At the PBEsol+SOC level, Ag₂NiSn₂ (P6̄m2) shows a calculated band gap of 0.00 eV.